Calculated properties

CdCu₂GeS₂Te₂ (Ama2, No. 40), +2.4% equibiaxial strain in (100)
functional: vdW-DF2
density of states within about 0.4 eV of the Fermi level: 0.206 states/eV per atom

WCrN₂ (R3m, No. 160), 120° spiral spin structure
functional: DFT (LDA)
density of states within about 0.4 eV of the Fermi level: 0.533 states/eV per atom
largest spin moment on one atom: 1.625 μB

MgLaIrGe2 (F222), I-4m2 order
functional: optPBE-vdW
density of states within about 0.4 eV of the Fermi level: 0.508 states/eV per atom

In₆PSb₅ (Pmmm, No. 47)
functional: DFT-r2SCAN
density of states within about 0.4 eV of the Fermi level: 0.507 states/eV per atom

ZrMn₂CSi (Cmcm, No. 63), antiferromagnetic order between adjacent (100) planes
functional: DFT-r2SCAN
density of states within about 0.4 eV of the Fermi level: 0.652 states/eV per atom
largest spin moment on one atom: 2.067 μB
energy relative to the ferromagnetic start: 86.81 meV per Mn atom

Zn2Ta3O8 (C2/m)
functional: DFT-PBEsol
density of states within about 0.4 eV of the Fermi level: 0.320 states/eV per atom

MoTiV₂S₈ (Pmm2, No. 25)
functional: rVV10
density of states within about 0.4 eV of the Fermi level: 0.520 states/eV per atom
spin polarisation near the Fermi level: 21.54 %
shear modulus (Hill average): 25.27 GPa
Young's modulus (Hill average): 65.33 GPa
largest spin moment on one atom: 0.780 μB
Poisson's ratio (Hill average): 0.293

HoPo (holmium polonide) (I4/mmm, No. 139), +3% equibiaxial strain in (001)
functional: DFT-PBEsol
remark: doubtful: the cells may be in different spin or electronic states, so their differences needn't come from the stated change
density of states within about 0.4 eV of the Fermi level: 2.676 states/eV per atom
largest spin moment on one atom: 3.315 μB
energy relative to the unstrained cell: 30.24 meV/atom